| Compound | Space group | Theory | N(E) within ~0.2 eV of EF [states/eV per atom] |
|---|---|---|---|
| TaC | P6₃/mmc | DFT-PBEsol | 0.438 |